[DFT (PBE)] RbCu2VSe4 (Ama2): formation energy = -0.72 eV per atom
[GW (G₀W₀@r2SCAN)] K2AgSb (Cmcm), start: r²SCAN: calculated energy band gap = 2.03 eV
[r2SCAN meta-GGA] Li4OsO5 (C2/c): energy released on O2 uptake = 2.11 eV per molecule, energy released on CO2 uptake = 1.64 eV per molecule, first-step O2 uptake by mass = 2.7 %, first-step CO2 uptake by mass = 7.4 %
[HSE06 hybrid DFT] Mn2VSe3 (P6_3/mcm): calculated E_g (direct) = 3.01 eV
[r2SCAN+U] chromium trioxide (Ama2): crystal density = 2.82 g/cm³, energy relative to competing phases = 70 meV/atom; vs experimental value: density 2.8 g/cm³
[r2SCAN meta-GGA] Cs2CrSe2 (Immm): crystal density = 4.65 g/cm³, energy relative to competing phases = -14 meV/atom, crystal binding energy relative to isolated atoms = 3.10 eV per atom
[r2SCAN meta-GGA] ordered AgBiSe0.5S1.5 (R-3m): formation energy = -0.30 eV per atom
[r2SCAN+U] Mn3SiO8 (P2): formation energy = -2.08 eV per atom
[r2SCAN+rVV10] Nb3Al2C (P4_132): calculated energy band gap = 0.00 eV
[r2SCAN meta-GGA] Li2CdGe (R-3m): modulus of rigidity (G) = 28 GPa, Young's modulus E = 70 GPa
[r2SCAN meta-GGA] BaAg2O2 (I4_1/amd): crystal density = 6.90 g/cm³, energy relative to competing phases = 17 meV/atom, crystal binding energy relative to isolated atoms = 3.97 eV per atom
[r2SCAN+rVV10] TlBCl4 (P-1): crystal density = 3.70 g/cm³, energy relative to competing phases = 61 meV/atom, crystal binding energy relative to isolated atoms = 3.48 eV per atom
[diffusion Monte Carlo on cohesion (with LDA's fixed nodes)] TeO3 (R-3c): DMC cohesive energy = 3.25 eV per atom
[r2SCAN+rVV10] CeTeCl (P4/nmm): cell volume per atom = 27.6 Å³ per atom
[DFT (PBEsol)] LiLuPtIn (F-43m): formation energy = -0.78 eV per atom
[r2SCAN meta-GGA] Zr5As3 (P63/mcm): total magnetic moment per atom = 0.13 μ_B/atom